Computed values

formula & case & theory & remark & result \\
\hline
hexafluoroacetylacetone (enol) adsorbed on fluorinated rutile SnO2(110), with 4.7 terminal F and 4.7 bridging F per nm² & coverage 0.78 per nm², intact & RPBE-D3//r2SCAN+rVV10 & not checked against measurements; the gap nearly closes, so it's sensitive to the cell and method; depends on the slab's thickness & E$_{ads}$ (negative for stable adsorption) -0.37 eV \\
Ni(PF$_{3}$)$_{4}$ on the Al/Ni-terminated (110) surface of NiAl at an initial CH$_{3}$ coverage of 7.3 nm⁻² & 1.64 nm² cell & r2SCAN+rVV10//rev-vdW-DF2 & the same calculation in rev-vdW-DF2 missed its lab check on clean surfaces & adsorption energy (negative values indicate binding) -0.68 eV; ΔΔE_ads vs. clean surface (positive = weaker binding) -0.16 eV \\
GaMe3 adsorbed on α-cristobalite SiO2(101) with 4.9 Cl per nm² & coverage 0.61 per nm², intact & RPBE-D3//r2SCAN+rVV10 & not checked against measurements; at best metastable, as a reacted form is lower in r2SCAN+rVV10 & E$_{ads}$ (negative for stable adsorption) -0.30 eV \\
CH$_{3}$NHCCH adsorbed on θ-CuAl$_{2}$(101) (Al/Cu-terminated) & - & RPBE//rev-vdW-DF2 & the same calculation in rev-vdW-DF2 missed its lab check & adsorption energy (negative values indicate binding) -1.86 eV; formation energy relative to CH$_{4}$(g), NH$_{3}$(g) and H$_{2}$(g) 4.42 eV \\
CH$_{3}$NC(CH$_{3}$)NCH$_{2}$ adsorbed on Ru(10-15) already carrying 3.0 O adatoms per square nanometre & 1.35 nm² cell & r2SCAN+rVV10//rev-vdW-DF2 & the same calculation in rev-vdW-DF2 missed its lab check on clean surfaces & adsorption energy (negative values indicate binding) -3.76 eV; ΔΔE_ads vs. clean surface (positive = weaker binding) 0.37 eV \\
Co(EtCp)2 adsorbed on Si-terminated CoSi2(111) precovered with 2.0 (EtCp) per nm² & 1.49 nm² cell & RPBE//rev-vdW-DF2 & the same calculation in rev-vdW-DF2 missed its lab check on clean surfaces; the search may have missed a lower arrangement of the layer & adsorption energy (negative values indicate binding) 0.36 eV \\
RuCp2 adsorbed on β-Si3N4(0001) with 6.0 Si-H and 6.0 NH per nm² & coverage 0.67 per nm², intact & r2SCAN+rVV10 & not checked against measurements & E$_{ads}$ (negative for stable adsorption) -0.61 eV \\
Zr(NEtMe)4 adsorbed on bare Si0.5Ge0.5(100), with buckled dimers (p(2×2)) & coverage 0.41 per nm², intact & r2SCAN+rVV10 & this method missed its lab check; partly dissociated, with a bond stretched by over 18%; one random arrangement of the alloy & E$_{ads}$ (negative for stable adsorption) -3.91 eV \\